1. Nb4WCr3N4 in Amm2: DFT-PBEsol Debye temperature derived from elastic moduli 639.3 K
2. AuCu5 in P-62m: PET-MAD-S 1.6 (machine-learned potential) atomic volume 12.6 Å^3/atom
3. CdZn2S3 in P3m1: DFT-PBEsol unit-cell parameter a 3.887 Å, c 9.639 Å, D_calc 4.467 g/cm3, average nearest-neighbor distance 2.349 Å
4. CaZn2O3 in P3m1, at 6 GPa: GW (G0W0 from PBE) calculated direct gap E_g,dir 2.477 eV
5. TlErS2 in P63/mmc: PET-OMat-S (machine-learned potential) softest optical mode frequency at q = 0 (negative if unstable) 31.27 cm⁻¹
6. Te2O2SeS in Pm, +2% biaxial strain in the (001) plane, other dimensions held: CAM-B3LYP photon energy at which the absorption coefficient reaches 10 μm⁻¹ 5.454 eV, spectral reflectance at 589 nm 18.24 %, n at 589 nm 2.491, k at 589 nm 0.000, n at 193 nm 4.228, k at 193 nm 1.433
7. Hf2Nb7C6 in P1: DFT-HSE06 N(E) within ~0.4 eV of E_F 0.237 states/eV per atom
8. MgCdCoAs2O8 in P1, +0.8% biaxial strain in the (001) plane: r2SCANh calculated electronic band gap 2.63 eV
9. NaBiPb2O6 in P4mm: MACE-MPA-0 (machine-learned potential) enthalpy of formation -1.15 eV atom⁻¹
10. SrTaNiAs2 in I-4m2: HISS N(E) within ~0.2 eV of E_F 0.499 states/eV per atom
11. Ag2ScAlSTe3 in P1: DFT-r2SCAN orientationally averaged effective hole mass (harmonic average) 0.719 mₑ
12. VMo4Sn in Cmmm, at 6 GPa: optB88-vdW N(E) within ~0.2 eV of E_F 0.988 states/eV per atom
13. Ti3VC2N2 in R-3m: DFT-PBEsol atomic volume 9.3 Å^3/atom
14. Rb3KCu2Sb2 in Pm, -3.6% uniaxial strain along [100]: DFT-HSE06 calculated electronic band gap 1.76 eV
15. TaMoSi in P-62m: PET-OMat-S (machine-learned potential) Hill shear modulus 120.6 GPa, Young's modulus (Voigt–Reuss–Hill average) 305.4 GPa, elastic stiffness c11 384.4 GPa, elastic stiffness c12 143.5 GPa, elastic stiffness c13 150.0 GPa, elastic stiffness c33 307.4 GPa
16. LaMnNP in P4/nmm, spins alternating (001) planes: DFT-HSE06 magnetic moment 0.00 μB per atom
17. FePd4Si2 in R-3m: PET-OMat-S (machine-learned potential) enthalpy of formation -0.41 eV atom⁻¹
18. Rb4NaI5 in Immm: DFT-PBEsol bulk modulus B 12 GPa
19. ZrTiC2 in P-3m1: PBEsol+SOC N(E) within ~0.4 eV of E_F 0.175 states/eV per atom
20. Zr3Pd3Al2Ga in Ama2: DFT (LDA) (remark: doubtful: it includes the strain energy of another functional's geometry) enthalpy of formation -0.79 eV atom⁻¹
21. Ga7NP6 in I-4m2: DFT-r2SCAN orientationally averaged effective hole mass (harmonic average) 0.240 mₑ
22. Sr2MnReO6 in Fm-3m, at 16 GPa: AM05+SOC (remark: doubtful) magnetic moment 0.10 μB per atom; vs experiment: Sr2MnReO6 (double perovskite, P21/c) at ambient pressure: saturation moment per atom 0.28 μB (4.2 K, at 5 T)
23. Ti2MoSiGe5 in C2: optB88-vdW calculated electronic band gap 0.00 eV
24. NiCu10Al3 in P3m1: EAM (force field) softest optical mode frequency at q = 0 (negative if unstable) 17.01 cm⁻¹